Simulation summary

As measured, BaH2 (orthorhombic, Pnma) has a density of 4.16 g/cm³ (298 K). With DFT-PBE, we obtain for cubic BaH2 (space group Fm-3m) a density of 3.630 g cm⁻³, a mean nearest-neighbour (NN) spacing of 2.746 Å, an a of 6.341 Å and a ⟨d_NN⟩ (H site, 4-fold coordination) of 2.746 Å.

With TPSS, we obtain for a sheet of BiSbSeTe2 a theoretical min. direct gap of 1.135 eV.